Calculated properties

orthorhombic Al1 Sc2 Si2 (Immm, no. 71) was studied in r²SCAN, where its cell length a equals 3.931 Å, its lattice constant b equals 5.512 Å, its c lattice constant equals 8.073 Å, its crystal density equals 3.286 g cm⁻³ and its average nearest-neighbor distance equals 2.575 Å. monoclinic Bi3 Cd2 Mn1 S6 (C2/m, no. 12) was studied in MACE-MPA-0 (machine-learned potential) (remark: not the ground state), where its Hill-averaged shear modulus GH equals 13.40 GPa, its isotropic Young's modulus in the Voigt–Reuss–Hill (VRH) scheme equals 36.97 GPa, its ν (Hill average) equals 0.379, its polycrystalline longitudinal sound velocity equals 3.410 km s⁻¹, its polycrystalline shear wave velocity equals 1.504 km s⁻¹ and its Debye temperature from elastic constants equals 171.3 K. monoclinic B2 Ge2 H12 N2 (P2_1/c, no. 14) (under 3 GPa pressure) was studied in GW (G0W0 from PBEsol), where its calculated energy gap equals 5.35 eV. Within rev-vdW-DF2, Bi3GaS3Te3 (Pm) is found to have a hole conductivity effective mass (directional harmonic mean) of 0.608 mₑ. Within r²SCANh, tetragonal Cu1 Ga2 P1 S2 (I-4m2, no. 119) is found to have a calculated energy gap of 1.47 eV. Within r²SCAN, rhombohedral Ba1 Ca2 Cd1 In1 Zn2 (R3m, no. 160) is found to have an elastic stiffness constant C33 of 32.74 GPa, an elastic stiffness constant C44 of 15.92 GPa, a ν (Hill average) of 0.274, a polycrystalline longitudinal sound velocity of 3.354 km s⁻¹, a polycrystalline shear wave velocity of 1.870 km s⁻¹ and a Debye temperature from elastic constants of 199.6 K. tetragonal Ag1 Bi2 Cu1 O2 Se2 (P-4m2, no. 115) was studied in HSE, where its cell length a equals 3.952 Å, its c lattice constant equals 9.303 Å, its crystal density equals 8.906 g cm⁻³ and its average nearest-neighbor distance equals 2.494 Å. TaCo5Zn4 (P4/mmm) was studied in r²SCAN, where its net magnetic moment μ equals 0.64 μB per atom.